{"formula": "Rh₃Te₄", "sg": "C2/m, no. 12", "case": "crystal structure from r²SCAN, cell edges b, c, a in order of increasing length", "xc": "PBEsol + Boltzmann transport with a constant relaxation time", "remark": "the same calculation in r2SCAN missed its lab check on Hall coefficients for a constant mean free path; a component's sign depends on the scattering that is assumed", "orientation-averaged normal Hall coefficient at 295 K (low field, negative for n-type conduction) [×10⁻¹⁰ m³/C]": 2.32}
{"formula": "LaCoGe₃", "sg": "I4mm, no. 107", "case": "crystal structure from r2SCAN", "xc": "r2SCAN + Boltzmann transport with a constant mean free path", "remark": "this method missed its lab check; the bands' parts of the mean Hall coefficient nearly cancel, so unequal scattering could change even its sign", "initial slope dρ_H/dB of the ordinary Hall resistivity for B ∥ a at 295 K (negative if electron-like) [×10⁻¹⁰ m³/C]": 0.561, "normal Hall coefficient at 295 K in a weak magnetic field parallel to c (negative for n-type conduction) [×10⁻¹⁰ m³/C]": 1.71, "orientation-averaged normal Hall coefficient at 295 K (low field, negative for n-type conduction) [×10⁻¹⁰ m³/C]": 0.945}
{"formula": "MoNi₃", "sg": "Pmmn, no. 59", "case": "relaxed using the r2SCAN functional, a the shortest axis and b the longest", "xc": "r2SCAN + Boltzmann transport with a constant relaxation time", "remark": "this method missed its lab check on Hall coefficients for a constant mean free path; a component's sign depends on the scattering that is assumed; so anisotropic that a polycrystal's value can lie far from the mean", "initial slope dρ_H/dB of the ordinary Hall resistivity for B ∥ a at 295 K (negative if electron-like) [×10⁻¹⁰ m³/C]": 3.09, "295 K ordinary Hall coeff. (low field, B along b, − for electrons, + for holes) [×10⁻¹⁰ m³/C]": 1.54, "normal Hall coefficient at 295 K in a weak magnetic field parallel to c (negative for n-type conduction) [×10⁻¹⁰ m³/C]": 0.840, "orientation-averaged normal Hall coefficient at 295 K (low field, negative for n-type conduction) [×10⁻¹⁰ m³/C]": 1.82}
{"formula": "ScNi₂Si₂", "sg": "I4/mmm, no. 139", "case": "crystal structure from r2SCAN", "xc": "HSE06 + Boltzmann transport with a constant relaxation time", "remark": "the same calculation in r2SCAN missed its lab check on Hall coefficients for a constant mean free path", "initial slope dρ_H/dB of the ordinary Hall resistivity for B ∥ a at 295 K (negative if electron-like) [×10⁻¹⁰ m³/C]": 1.12, "normal Hall coefficient at 295 K in a weak magnetic field parallel to c (negative for n-type conduction) [×10⁻¹⁰ m³/C]": -0.697, "orientation-averaged normal Hall coefficient at 295 K (low field, negative for n-type conduction) [×10⁻¹⁰ m³/C]": 0.514}
{"formula": "CaGaGe", "sg": "P63/mmc", "case": "r2SCAN structure", "xc": "HSE06 + Boltzmann transport with a constant relaxation time", "remark": "the same calculation in r2SCAN missed its lab check on Hall coefficients for a constant mean free path; the mean Hall coefficient's sign depends on the scattering that is assumed; so anisotropic that a polycrystal's value can lie far from the mean", "initial slope dρ_H/dB of the ordinary Hall resistivity for B ∥ a at 295 K (negative if electron-like) [×10⁻¹⁰ m³/C]": 2.00, "normal Hall coefficient at 295 K in a weak magnetic field parallel to c (negative for n-type conduction) [×10⁻¹⁰ m³/C]": 19.6, "orientation-averaged normal Hall coefficient at 295 K (low field, negative for n-type conduction) [×10⁻¹⁰ m³/C]": 7.88}
{"formula": "CaPdAl", "sg": "Pbcm, no. 57", "case": "r²SCAN geometry, c < a < b setting", "xc": "PBEsol + Boltzmann transport with a constant relaxation time", "remark": "the same calculation in r2SCAN missed its lab check on Hall coefficients for a constant mean free path; so anisotropic that a polycrystal's value can lie far from the mean", "initial slope dρ_H/dB of the ordinary Hall resistivity for B ∥ a at 295 K (negative if electron-like) [×10⁻¹⁰ m³/C]": -0.081, "295 K ordinary Hall coeff. (low field, B along b, − for electrons, + for holes) [×10⁻¹⁰ m³/C]": -6.65, "normal Hall coefficient at 295 K in a weak magnetic field parallel to c (negative for n-type conduction) [×10⁻¹⁰ m³/C]": -6.82, "orientation-averaged normal Hall coefficient at 295 K (low field, negative for n-type conduction) [×10⁻¹⁰ m³/C]": -4.52}
{"formula": "D8m pentatungsten trisilicide", "case": "crystal structure from r2SCAN", "xc": "HSE06 + Boltzmann transport with a constant mean free path", "remark": "the same calculation in r2SCAN missed its lab check; a component's sign depends on the scattering that is assumed", "initial slope dρ_H/dB of the ordinary Hall resistivity for B ∥ a at 295 K (negative if electron-like) [×10⁻¹⁰ m³/C]": -4.63, "normal Hall coefficient at 295 K in a weak magnetic field parallel to c (negative for n-type conduction) [×10⁻¹⁰ m³/C]": -0.231, "orientation-averaged normal Hall coefficient at 295 K (low field, negative for n-type conduction) [×10⁻¹⁰ m³/C]": -3.16}
{"formula": "TaB", "sg": "Cmcm", "case": "axes c < a < b", "xc": "r2SCAN + Boltzmann transport with electron-phonon scattering", "remark": "this method missed its lab check on Hall coefficients for a constant mean free path", "initial slope dρ_H/dB of the ordinary Hall resistivity for B ∥ a at 295 K (negative if electron-like) [×10⁻¹⁰ m³/C]": -5.59, "295 K ordinary Hall coeff. (low field, B along b, − for electrons, + for holes) [×10⁻¹⁰ m³/C]": -3.42, "normal Hall coefficient at 295 K in a weak magnetic field parallel to c (negative for n-type conduction) [×10⁻¹⁰ m³/C]": -8.49, "orientation-averaged normal Hall coefficient at 295 K (low field, negative for n-type conduction) [×10⁻¹⁰ m³/C]": -5.83, "295 K Hall mobility calculated from directional means (phonon scattering only) [cm² V⁻¹ s⁻¹]": 66}
{"formula": "ScNiGa₂", "sg": "Cmcm, no. 63", "case": "relaxed using the r2SCAN functional, a the shortest axis and b the longest", "xc": "HSE06 + Boltzmann transport with a constant mean free path", "remark": "the same calculation in r2SCAN missed its lab check", "initial slope dρ_H/dB of the ordinary Hall resistivity for B ∥ a at 295 K (negative if electron-like) [×10⁻¹⁰ m³/C]": 1.58, "295 K ordinary Hall coeff. (low field, B along b, − for electrons, + for holes) [×10⁻¹⁰ m³/C]": 6.73, "normal Hall coefficient at 295 K in a weak magnetic field parallel to c (negative for n-type conduction) [×10⁻¹⁰ m³/C]": 2.59, "orientation-averaged normal Hall coefficient at 295 K (low field, negative for n-type conduction) [×10⁻¹⁰ m³/C]": 3.63}
{"formula": "NiPdAs", "sg": "P-62m, no. 189", "case": "crystal structure from r2SCAN", "xc": "HSE06 + Boltzmann transport with a constant relaxation time", "remark": "the same calculation in r2SCAN missed its lab check on Hall coefficients for a constant mean free path", "initial slope dρ_H/dB of the ordinary Hall resistivity for B ∥ a at 295 K (negative if electron-like) [×10⁻¹⁰ m³/C]": 2.22, "normal Hall coefficient at 295 K in a weak magnetic field parallel to c (negative for n-type conduction) [×10⁻¹⁰ m³/C]": -3.25, "orientation-averaged normal Hall coefficient at 295 K (low field, negative for n-type conduction) [×10⁻¹⁰ m³/C]": 0.393}
{"formula": "CaZn₂", "sg": "P6₃/mmc, no. 194", "case": "crystal structure from r2SCAN", "xc": "r2SCAN + Boltzmann transport with a constant relaxation time", "remark": "this method missed its lab check on Hall coefficients for a constant mean free path", "initial slope dρ_H/dB of the ordinary Hall resistivity for B ∥ a at 295 K (negative if electron-like) [×10⁻¹⁰ m³/C]": 1.19, "normal Hall coefficient at 295 K in a weak magnetic field parallel to c (negative for n-type conduction) [×10⁻¹⁰ m³/C]": 1.83, "orientation-averaged normal Hall coefficient at 295 K (low field, negative for n-type conduction) [×10⁻¹⁰ m³/C]": 1.41}
{"formula": "Ca₅Si₃", "sg": "I4/mcm, no. 140", "case": "crystal structure from r2SCAN", "xc": "HSE06 + Boltzmann transport with a constant relaxation time", "remark": "the same calculation in r2SCAN missed its lab check on Hall coefficients for a constant mean free path; the structure isn't fully relaxed; its Fermi surface is small, so slight doping could change this greatly; the mean Hall coefficient's sign depends on the scattering that is assumed", "initial slope dρ_H/dB of the ordinary Hall resistivity for B ∥ a at 295 K (negative if electron-like) [×10⁻¹⁰ m³/C]": -221, "normal Hall coefficient at 295 K in a weak magnetic field parallel to c (negative for n-type conduction) [×10⁻¹⁰ m³/C]": -356, "orientation-averaged normal Hall coefficient at 295 K (low field, negative for n-type conduction) [×10⁻¹⁰ m³/C]": -266}
{"formula": "LaRuSi₂", "sg": "P2₁/m, no. 11", "case": "relaxed using the r2SCAN functional, b the shortest axis and c the longest", "xc": "r2SCAN+SOC + Boltzmann transport with a constant mean free path", "remark": "the same calculation in r2SCAN missed its lab check; a component's sign depends on the scattering that is assumed", "orientation-averaged normal Hall coefficient at 295 K (low field, negative for n-type conduction) [×10⁻¹⁰ m³/C]": 2.09}
{"formula": "CaRh₃B₂", "sg": "P6/mmm, no. 191", "case": "crystal structure from r2SCAN", "xc": "LAK + Boltzmann transport with a constant relaxation time", "remark": "the same calculation in r2SCAN missed its lab check on Hall coefficients for a constant mean free path; a component's sign depends on the scattering that is assumed", "initial slope dρ_H/dB of the ordinary Hall resistivity for B ∥ a at 295 K (negative if electron-like) [×10⁻¹⁰ m³/C]": 4.07, "normal Hall coefficient at 295 K in a weak magnetic field parallel to c (negative for n-type conduction) [×10⁻¹⁰ m³/C]": 4.18, "orientation-averaged normal Hall coefficient at 295 K (low field, negative for n-type conduction) [×10⁻¹⁰ m³/C]": 4.11}
{"formula": "L12 LaTl₃", "case": "crystal structure from r2SCAN", "xc": "HSE06 + Boltzmann transport with a constant relaxation time", "remark": "the same calculation in r2SCAN missed its lab check on Hall coefficients for a constant mean free path; the mean Hall coefficient's sign depends on the scattering that is assumed", "ordinary Hall coefficient R_0 in the weak-field limit at 295 K (negative for electron-like carriers) [×10⁻¹⁰ m³/C]": -3.07}
{"formula": "SrCu₂Ga", "sg": "R-3m, no. 166", "case": "crystal structure from r2SCAN", "xc": "r2SCAN + Boltzmann transport with a constant mean free path", "remark": "this method missed its lab check; the mean Hall coefficient's sign depends on the scattering that is assumed; so anisotropic that a polycrystal's value can lie far from the mean", "initial slope dρ_H/dB of the ordinary Hall resistivity for B ∥ a at 295 K (negative if electron-like) [×10⁻¹⁰ m³/C]": 0.579, "normal Hall coefficient at 295 K in a weak magnetic field parallel to c (negative for n-type conduction) [×10⁻¹⁰ m³/C]": 2.14, "orientation-averaged normal Hall coefficient at 295 K (low field, negative for n-type conduction) [×10⁻¹⁰ m³/C]": 1.10}
{"formula": "rock salt lanthanum monoselenide", "sg": "Fm-3m, no. 225", "xc": "RPBE + Boltzmann transport with electron-phonon scattering", "remark": "the same calculation in r2SCAN missed its lab check on Hall coefficients for a constant mean free path; without dispersion, so weakly bound layers or chains may lie too far apart", "ordinary Hall coefficient R_0 in the weak-field limit at 295 K (negative for electron-like carriers) [×10⁻¹⁰ m³/C]": -3.42, "lattice-scattering-limited Hall mobility at 295 K [cm² V⁻¹ s⁻¹]": 13}
{"formula": "Mg₂Rh", "sg": "I4/mmm, no. 139", "case": "crystal structure from r2SCAN", "xc": "r2SCAN+SOC + Boltzmann transport with a constant mean free path", "remark": "the same calculation in r2SCAN missed its lab check", "initial slope dρ_H/dB of the ordinary Hall resistivity for B ∥ a at 295 K (negative if electron-like) [×10⁻¹⁰ m³/C]": 0.641, "normal Hall coefficient at 295 K in a weak magnetic field parallel to c (negative for n-type conduction) [×10⁻¹⁰ m³/C]": 3.55, "orientation-averaged normal Hall coefficient at 295 K (low field, negative for n-type conduction) [×10⁻¹⁰ m³/C]": 1.61}
{"formula": "ordered ZrSb₀.₅P₀.₅", "sg": "P6₃/mmc, no. 194", "case": "crystal structure from r2SCAN", "xc": "r2SCAN+SOC + Boltzmann transport with a constant relaxation time", "remark": "the same calculation in r2SCAN missed its lab check on Hall coefficients for a constant mean free path", "initial slope dρ_H/dB of the ordinary Hall resistivity for B ∥ a at 295 K (negative if electron-like) [×10⁻¹⁰ m³/C]": -9.40, "normal Hall coefficient at 295 K in a weak magnetic field parallel to c (negative for n-type conduction) [×10⁻¹⁰ m³/C]": -5.24, "orientation-averaged normal Hall coefficient at 295 K (low field, negative for n-type conduction) [×10⁻¹⁰ m³/C]": -8.01}
{"formula": "BaRhGe₃", "sg": "I4mm, no. 107", "case": "crystal structure from r2SCAN", "xc": "r2SCAN+SOC + Boltzmann transport with a constant mean free path", "remark": "the same calculation in r2SCAN missed its lab check; a component's sign depends on the scattering that is assumed", "initial slope dρ_H/dB of the ordinary Hall resistivity for B ∥ a at 295 K (negative if electron-like) [×10⁻¹⁰ m³/C]": -0.725, "normal Hall coefficient at 295 K in a weak magnetic field parallel to c (negative for n-type conduction) [×10⁻¹⁰ m³/C]": 2.72, "orientation-averaged normal Hall coefficient at 295 K (low field, negative for n-type conduction) [×10⁻¹⁰ m³/C]": 0.422}
{"formula": "MgCu2-type SrAl₂", "sg": "Fd-3m, no. 227", "case": "crystal structure from r2SCAN", "xc": "PBEsol + Boltzmann transport with a constant mean free path", "remark": "the same calculation in r2SCAN missed its lab check", "ordinary Hall coefficient R_0 in the weak-field limit at 295 K (negative for electron-like carriers) [×10⁻¹⁰ m³/C]": 3.98}
{"formula": "half-Heusler MgAuSn", "sg": "F-43m, no. 216", "case": "crystal structure from r2SCAN", "xc": "r2SCAN + Boltzmann transport with a constant mean free path", "remark": "this method missed its lab check", "ordinary Hall coefficient R_0 in the weak-field limit at 295 K (negative for electron-like carriers) [×10⁻¹⁰ m³/C]": 2.24}
{"formula": "Sc9Ni5Ge8", "sg": "Immm", "case": "r2SCAN structure, axes a < b < c", "xc": "HSE06 + Boltzmann transport with a constant mean free path", "remark": "the same calculation in r2SCAN missed its lab check; a component's sign depends on the scattering that is assumed; may not be converged; so anisotropic that a polycrystal's value can lie far from the mean", "initial slope dρ_H/dB of the ordinary Hall resistivity for B ∥ a at 295 K (negative if electron-like) [×10⁻¹⁰ m³/C]": -2.40, "295 K ordinary Hall coeff. (low field, B along b, − for electrons, + for holes) [×10⁻¹⁰ m³/C]": -0.735, "normal Hall coefficient at 295 K in a weak magnetic field parallel to c (negative for n-type conduction) [×10⁻¹⁰ m³/C]": 2.11, "orientation-averaged normal Hall coefficient at 295 K (low field, negative for n-type conduction) [×10⁻¹⁰ m³/C]": -0.341}
{"formula": "B2 TiRh", "sg": "Pm-3m, no. 221", "case": "crystal structure from r2SCAN", "xc": "r2SCAN + Boltzmann transport with a constant mean free path", "remark": "this method missed its lab check; the lattice has imaginary phonons at 295 K in one or more functionals", "ordinary Hall coefficient R_0 in the weak-field limit at 295 K (negative for electron-like carriers) [×10⁻¹⁰ m³/C]": -0.996}